Simulation summary

At the optB88-vdW//rev-vdW-DF2 level, the reaction Ru(CH2CHCH2)2(cod)(g) + 3/2 CH3OH(g) → Ru(s) + 14/3 CH3CHCH2(g) + 3/2 CO(g) (cod: 1,5-cyclooctadiene) (remark: this method missed its lab check, putting depositions too far uphill) shows a reaction energy (electronic) of 0.80 eV, a free energy of reaction, ΔGr, at 200 °C and a partial pressure of 1 bar for each gas of -3.14 eV, a free energy of reaction, ΔGr, at 300 °C and a partial pressure of 1 bar for each gas of -3.89 eV and a free energy of reaction, ΔGr, at 400 °C and a partial pressure of 1 bar for each gas of -4.63 eV.

At the optB88-vdW//rev-vdW-DF2 level, the reaction Mo((CH3)3CN)2(N(CH3)2)2(g) + 16/3 O3(g) → Mo(s) + 12 CO(g) + 15 H2(g) + 4 NO(g) (remark: this method missed its lab check, putting depositions too far uphill) shows a reaction energy (electronic) of -7.59 eV, a free energy of reaction, ΔGr, at 200 °C and a partial pressure of 1 bar for each gas of -27.60 eV, a free energy of reaction, ΔGr, at 300 °C and a partial pressure of 1 bar for each gas of -31.02 eV and a free energy of reaction, ΔGr, at 400 °C and a partial pressure of 1 bar for each gas of -34.45 eV.